Crystal & Case & Theory & Remark & 0 K thermochemical threshold energy [eV] \\
\hline
dissociative (e,2e) reaction of gas-phase AlCl₂(NSi₂H₆) leading to neutral AlCl(NSi₂H₆) and the Cl⁺ ion & - & CCSD(T)//ωB97X-D3(BJ) & not checked against measurements & 17.94 \\
electron-impact cracking of CoCl$_2$(AsH$_3$) gas to CoCl(AsH$_3$)⁺ + Cl + 2e⁻ & - & ωB97M-V//ωB97X-D3(BJ) & not checked against measurements & 11.14 \\
H-loss channel forming GeH(OH)⁻ in DEA to gaseous GeH$_2$(OH) & - & B2GP-PLYP-D3(BJ)//ωB97X-D3(BJ) & not checked against measurements & 1.23 \\
reaction RuH$_2$(PF$_3$)$_4$(g) + e⁻ → RuH$_2$(PF$_3$)$_3$(g) + PF$_3$⁺(g) + 2e⁻ & - & B2GP-PLYP-D3(BJ)//ωB97X-D3(BJ) & not checked against measurements & 13.32 \\
electron-induced dipolar dissociation of gaseous Ga(NCO)$_2$ into Ga(NCO)⁺ and NCO⁻ & - & ωB97M-V//ωB97X-D3(BJ) & not checked against measurements & 8.32 \\
the gas-phase dissociative electron attachment e⁻ + Ti(vinyl)Cl3 → Ti(vinyl)Cl2⁻ (rearranged) + Cl & - & PBE0-D3(BJ)//ωB97X-D3(BJ) & not checked against measurements & 2.43 \\
dissociative electron attachment to gas-phase WFCl yielding Cl⁻ and WF & - & B2GP-PLYP-D3(BJ)//ωB97X-D3(BJ) & not checked against measurements; includes a large, rough spin-orbit shift; a ground state's spin is unsure & 1.50 \\
the gas-phase ion-pair formation e⁻ + iPrCp → C5H4⁻ (SMILES [C]1C=CC=C1) + iPr⁺ + e⁻ & parent molecule: isopropylcyclopentadienyl radical & PBE0-D3(BJ)//ωB97X-D3(BJ) & not checked against measurements & 9.91 \\
dissociative ionization of gaseous IrH$_2$Cl into IrHCl + H⁺ + 2 e⁻ by electron impact & - & r2SCAN-D4//ωB97X-D3(BJ) & not checked against measurements & 16.79 \\
gas-phase ion-pair formation e⁻ + MgMeCl → MgCl⁺ + CH3⁻ + e⁻ & - & CCSD(T)//ωB97X-D3(BJ) & not checked against measurements & 10.39 \\
gas-phase dissociative ionization e⁻ + FeCpH(CO)2 → FeH(CO)2 + Cp⁺ + 2 e⁻ & - & B2GP-PLYP-D3(BJ)//ωB97X-D3(BJ) & not checked against measurements; the double hybrid and the other functionals disagree; a ground state's spin is unsure; spin-contaminated & 13.63 \\
reaction ZrF$_4$(NH$_3$)(g) + e⁻ → ZrF$_4$(g) + NH$_3$⁺(g) + 2e⁻ & - & B2GP-PLYP-D3(BJ)//ωB97X-D3(BJ) & not checked against measurements & 11.04 \\